Calculated properties

formula	space group	case	method	remark	result	experimental value
manganese aluminum	Pm-3m	+1.6% biaxial strain parallel to (001)	PBEsol	-	density of electronic states g(E) within roughly 0.2 eV on either side of the Fermi level 0.972 states/eV per atom; avg. Fermi velocity vF 2.775 10⁵ m/s; degree of spin polarisation around EF -80.69 %; largest on-site spin moment 1.842 Bohr magnetons; E_strain -0.423 meV atom⁻¹; average in-plane normal stress (+ tensile, − compressive) 0.618 GPa	unstrained MnAl (τ, P4/mmm): ordered moment 1.94 μB (for Mn)
FeCo3Ni4	Immm	same cell size and shape as FePt3Ni4	MS-B86bl	-	density of electronic states g(E) within roughly 0.2 eV on either side of the Fermi level 0.880 states/eV per atom; degree of spin polarisation around EF -61.24 %; largest on-site spin moment 3.070 Bohr magnetons	-
Co2Rh3Pt2	C2/m	-	r2SCAN	-	density of electronic states g(E) within roughly 0.2 eV on either side of the Fermi level 1.059 states/eV per atom; degree of spin polarisation around EF -14.22 %; largest on-site spin moment 2.259 Bohr magnetons	-
Cs2Cd2SbBi	P4mm	-	TM	-	density of electronic states g(E) within roughly 0.2 eV on either side of the Fermi level 0.088 states/eV per atom	-
Hf3Cr2C2N3	R3m	on the lattice of Ti3Cr2C2N3	r2SCAN	-	density of electronic states g(E) within roughly 0.2 eV on either side of the Fermi level 0.277 states/eV per atom; degree of spin polarisation around EF 16.98 %; largest on-site spin moment 2.274 Bohr magnetons	-
ordered HgS0.25Se0.5Te0.25	P2/m	same cell size and shape as Pb4SSe2Te	PBEsol	-	density of electronic states g(E) within roughly 0.2 eV on either side of the Fermi level 0.689 states/eV per atom	-
Co4Cu3Pd	P-6m2	-	rSCAN	-	density of electronic states g(E) within roughly 0.2 eV on either side of the Fermi level 0.724 states/eV per atom; degree of spin polarisation around EF -61.76 %; largest on-site spin moment 1.908 Bohr magnetons	-
SrMgPt4Sn2	R-3m	-	LDA	-	density of electronic states g(E) within roughly 0.2 eV on either side of the Fermi level 0.356 states/eV per atom	-
Fe3Pd	Cmmm	-	PBEsol	-	density of electronic states g(E) within roughly 0.2 eV on either side of the Fermi level 0.900 states/eV per atom; avg. Fermi velocity vF 3.229 10⁵ m/s; degree of spin polarisation around EF -27.88 %; largest on-site spin moment 2.670 Bohr magnetons; magnetocrystalline anisotropy per atom (positive favours an easy axis over an easy plane) 0.085 meV atom⁻¹; MAE per unit volume (positive for easy-axis anisotropy) 1.101 MJ/m³	-
C11b niobium disilicide	-	sheared by +6.75% between the [100] and [001] axes	r2SCAN	-	density of electronic states g(E) within roughly 0.2 eV on either side of the Fermi level 0.299 states/eV per atom; avg. Fermi velocity vF 7.087 10⁵ m/s; E_strain 38.80 meV atom⁻¹; τ 12.66 GPa	-
TaNbSi3C5	P3m1	+1% strain applied along the [1-100] axis	BEEF-vdW	-	density of electronic states g(E) within roughly 0.2 eV on either side of the Fermi level 0.350 states/eV per atom; E_strain 1.231 meV atom⁻¹; σ_uniaxial (tensile > 0) 3.416 GPa	-
KLaAs	Imm2	P = 2 GPa	revTPSS	-	density of electronic states g(E) within roughly 0.2 eV on either side of the Fermi level 0.585 states/eV per atom	-
Pd2Se3	R-3m	-	HSE06	-	density of electronic states g(E) within roughly 0.2 eV on either side of the Fermi level 0.436 states/eV per atom	-
TiCoCu4	F-43m	-	r2SCAN	doubtful	density of electronic states g(E) within roughly 0.2 eV on either side of the Fermi level 0.704 states/eV per atom; degree of spin polarisation around EF -15.27 %; largest on-site spin moment 1.852 Bohr magnetons	-
hexagonal MnFeGe	-	-	PBEsol	-	density of electronic states g(E) within roughly 0.2 eV on either side of the Fermi level 0.778 states/eV per atom; degree of spin polarisation around EF -1.45 %; largest on-site spin moment 2.259 Bohr magnetons	-
Hf5In3	Cmmm	-	PBEsol	-	density of electronic states g(E) within roughly 0.2 eV on either side of the Fermi level 0.702 states/eV per atom; GH 52.60 GPa; Young's modulus E in the Hill approximation 135.7 GPa; VRH Poisson's ratio 0.290; longitudinal wave velocity of the polycrystalline aggregate 3.815 km s⁻¹; polycrystalline transverse sound velocity 2.075 km s⁻¹	-